GGA-PBEsol gives the (100) surface plane of Cr1 Hf2 Si2 [#127] (12.8 Å thick layer) a mean distance to the closest neighbouring atom of 2.516 angstrom, a height difference between the highest and lowest nuclei in the film of 11.67 angstrom and a minimum nearest-neighbour distance of 2.401 angstrom. r²SCAN gives the (11-20) surface plane of Cr1 Mo2 N4 Ru1 [#156] (5.6 Å thick layer) a mean distance to the closest neighbouring atom of 1.983 angstrom, a height difference between the highest and lowest nuclei in the film of 4.285 angstrom and a minimum nearest-neighbour distance of 1.904 angstrom. r²SCAN gives the (001) surface plane of Ca8 In2 Pt1 [#12] (6.7 Å thick layer) a mean distance to the closest neighbouring atom of 3.057 angstrom, a height difference between the highest and lowest nuclei in the film of 5.168 angstrom and a minimum nearest-neighbour distance of 2.858 angstrom. r²SCAN predicts that the (11-20) surface of ZnMoN2 [P63mc] (4.3 Å film) has a mean distance to the closest neighbouring atom of 1.895 angstrom, a height difference between the highest and lowest nuclei in the film of 3.671 angstrom and a minimum nearest-neighbour distance of 1.808 angstrom.